Simulation summary

Calculations on the second transition state in the aqueous cleavage of the In-As bond of In(OH)2(H2O)-AsH2 (a cluster model of InAs) by water (1 further explicit water, in pure water, hydrolysis; at this point: In-As breaks) with B3LYP-D4/C-PCM yield an In–As(leaving group) distance of 3.391 Å and an imaginary frequency (absolute value) of 33 cm-1.